Calculated properties

PBEsol+D3(BJ) gives Ba2H6Mg [Fm-3m, cubic] a lowest Γ-point phonon frequency excluding acoustic modes (imaginary reported as negative) of 108.0 cm⁻¹, an ε∞ (isotropic average) of 5.125, a long-wavelength index of refraction (isotropic average) of 2.264 and a ne − no of 0.000.
PET-OMAD-S (machine-learned potential) predicts that HgZnSn2Sb4 [I-4] has a lowest Γ-point phonon frequency excluding acoustic modes (imaginary reported as negative) of 29.93 cm⁻¹.
GGA-PBEsol predicts that CaRhSn5 [P4/mmm, tetragonal] has a lowest Γ-point phonon frequency excluding acoustic modes (imaginary reported as negative) of 53.85 cm⁻¹, an ab-plane electron-phonon resistivity at 300 K of 32.84 μΩ cm, a phonon-limited resistivity along the c axis at 300 K of 38.01 μΩ cm, a λ of 0.548 and an electronic mean free path at T = 300 K of 6.433 nm.
r²SCAN gives BeKLiTe2 [P3m1, trigonal] a lowest Γ-point phonon frequency excluding acoustic modes (imaginary reported as negative) of 58.72 cm⁻¹, an ε∞ (isotropic average) of 5.064, a long-wavelength index of refraction (isotropic average) of 2.250 and a ne − no of -0.181.